Simulation summary

Ag4CaP2 (space group Cmmm, no. 65) was studied in HSE06, where its near-Fermi-level density of states (DOS, window half-width ≈ 0.4 eV) equals 0.201 states/eV per atom, its G_Hill equals 28.45 GPa, its Young's modulus (Voigt–Reuss–Hill average) equals 76.40 GPa and its Poisson's ratio (Hill) equals 0.343.

VCr3Fe10 (space group Amm2) was studied in r2SCAN (remark: doubtful), where its near-Fermi-level density of states (DOS, window half-width ≈ 0.4 eV) equals 0.661 states/eV per atom, its spin polarisation near the Fermi level equals -11.64 % and its maximum local spin moment equals 2.788 μ_B.

Li replacing Mg in Pd3La2MgAs4 (space group P-4m2, no. 115) (1 in 4) was studied in r2SCAN, where its near-Fermi-level density of states (DOS, window half-width ≈ 0.4 eV) equals 0.325 states/eV per atom.

Within r2SCAN+D3(BJ), the neutral Li interstitial in Pt3ZrS2Se6 (space group P3m1, no. 156) (36-atom cell) is found to have a near-Fermi-level density of states (DOS, window half-width ≈ 0.4 eV) of 0.261 states/eV per atom.

SnAl2Sr2BaO9 (space group P-3m1, no. 164) was studied in r2SCAN, where its near-Fermi-level density of states (DOS, window half-width ≈ 0.4 eV) equals 0.639 states/eV per atom and its enthalpy of mixing ΔH_mix from the P-3m1 end members Sr3Al2SnO9 and Ba3Al2SnO9 equals 8.354 meV atom⁻¹.

Within PBEsol, a neutral Mg vacancy in ordered Mg0.5Zn0.5Pd (space group I4/mmm, no. 139) (32-atom cell) is found to have a near-Fermi-level density of states (DOS, window half-width ≈ 0.4 eV) of 0.242 states/eV per atom.

A neutral Se vacancy in Sc2GeSe (space group R-3m) (28-atom cell) was studied in PBEsol, where its near-Fermi-level density of states (DOS, window half-width ≈ 0.4 eV) equals 0.407 states/eV per atom.

Within HSE06+D3(BJ), Hf3S3Se2Te (space group P3m1) (remark: doubtful) is found to have a near-Fermi-level density of states (DOS, window half-width ≈ 0.4 eV) of 0.116 states/eV per atom.

Neutral Pd on the Pt site in PdPtGe4 (space group R-3m, no. 166) (24-atom cell) was studied in r2SCAN, where its near-Fermi-level density of states (DOS, window half-width ≈ 0.4 eV) equals 0.369 states/eV per atom.

Au3Pd (space group P6_3/mmc, no. 194) was studied in MS-B86bl (remark: doubtful), where its near-Fermi-level density of states (DOS, window half-width ≈ 0.4 eV) equals 0.402 states/eV per atom.

Within HSE06, Pd substituting for Ag in LaY4Ag (space group P4/mmm) (1 in 4) is found to have a near-Fermi-level density of states (DOS, window half-width ≈ 0.4 eV) of 1.195 states/eV per atom.

Mo replacing Ta (site 2 of 2) in Ru6NbTa2Ti3 (space group P4mm, no. 99) (1 in 4) was studied in TM, where its near-Fermi-level density of states (DOS, window half-width ≈ 0.4 eV) equals 0.801 states/eV per atom.